First-principles data

CaCoNi<sub>2</sub>Ga<sub>4</sub> intermetallic in R-3m, no. 166 was studied in MACE-MPA-0 (machine-learned potential), where its C<sub>44</sub> equals 42.04 GPa, its ν<sub>VRH</sub> equals 0.281, its polycrystalline longitudinal sound velocity equals 4.607 km s⁻¹, its transverse wave speed c<sub>T</sub> in a polycrystalline solid equals 2.542 km s⁻¹ and its θ<sub>D</sub>^el equals 335.0 K.
Within SevenNet-l3i5 (machine-learned potential), ordered In<sub>0.6</sub>Ga<sub>0.4</sub>N in I-4m2, no. 119 is found to have a C<sub>44</sub> of 83.03 GPa, a ν<sub>VRH</sub> of 0.315, an estimated Vickers hardness (empirical correlation) of 9.070 GPa, a polycrystalline longitudinal sound velocity of 5.873 km s⁻¹, a transverse wave speed c<sub>T</sub> in a polycrystalline solid of 3.055 km s⁻¹ and a θ<sub>D</sub>^el of 419.4 K.
Within MACE-MPA-0 (machine-learned potential), Ti5C4O in R-3m is found to have a C<sub>44</sub> of 155.1 GPa, a ν<sub>VRH</sub> of 0.222, a polycrystalline longitudinal sound velocity of 9.659 km s⁻¹, a transverse wave speed c<sub>T</sub> in a polycrystalline solid of 5.771 km s⁻¹ and a θ<sub>D</sub>^el of 878.3 K.
CaCoPdGe2 in I-4m2 was studied in PET-OMat-S (machine-learned potential), where its C<sub>44</sub> equals 42.99 GPa, its ν<sub>VRH</sub> equals 0.315, its polycrystalline longitudinal sound velocity equals 4.475 km s⁻¹, its transverse wave speed c<sub>T</sub> in a polycrystalline solid equals 2.327 km s⁻¹ and its θ<sub>D</sub>^el equals 296.2 K.
Within CHGNet 0.3.0 (machine-learned potential), Lu2CrAlO6 in P4/mmm (remark: not the ground state) is found to have a C<sub>44</sub> of 47.00 GPa, a ν<sub>VRH</sub> of 0.330, a polycrystalline longitudinal sound velocity of 5.978 km s⁻¹, a transverse wave speed c<sub>T</sub> in a polycrystalline solid of 3.013 km s⁻¹ and a θ<sub>D</sub>^el of 458.5 K.
ordered Hg<sub>0.8</sub>Zn<sub>0.2</sub>S<sub>0.8</sub>Se<sub>0.2</sub> in R3m, no. 160 was studied in Stillinger-Weber (force field), where its C<sub>44</sub> equals 23.23 GPa, its ν<sub>VRH</sub> equals 0.335, its polycrystalline longitudinal sound velocity equals 3.800 km s⁻¹, its transverse wave speed c<sub>T</sub> in a polycrystalline solid equals 1.894 km s⁻¹ and its θ<sub>D</sub>^el equals 217.3 K.
LaHfP2 in R-3m was studied in PET-MAD-S 1.6 (machine-learned potential), where its C<sub>44</sub> equals 88.70 GPa, its ν<sub>VRH</sub> equals 0.228, its polycrystalline longitudinal sound velocity equals 5.087 km s⁻¹, its transverse wave speed c<sub>T</sub> in a polycrystalline solid equals 3.020 km s⁻¹ and its θ<sub>D</sub>^el equals 355.4 K.
Ca<sub>3</sub>Ag<sub>3</sub>As<sub>2</sub>Sb in P-62m, no. 189 was studied in r2SCAN meta-GGA, where its C<sub>44</sub> equals 40.76 GPa, its ν<sub>VRH</sub> equals 0.251, its polycrystalline longitudinal sound velocity equals 4.412 km s⁻¹, its transverse wave speed c<sub>T</sub> in a polycrystalline solid equals 2.546 km s⁻¹ and its θ<sub>D</sub>^el equals 298.1 K.